Simulation summary

At the optB88-vdW//r2SCAN+rVV10 level, the reaction O-H* + Ru(EtCp)2 → O-Ru(EtCp)* + EtCpH (Ru(EtCp)2 = bis(ethylcyclopentadienyl)ruthenium) on aminated monoclinic HfO2(001) with 3.8 × 10¹⁴ cm⁻² bridging NH2 and 3.8 × 10¹⁴ cm⁻² bridging OH (1.06 nm² supercell) (remark: not checked against measurements; the slab has a lower form) shows a ΔE, separated reactants → adsorbed products of 0.26 eV, a reaction energy including product desorption, relative to the separated reactants of 1.25 eV and a gaseous product desorption energy of 0.99 eV.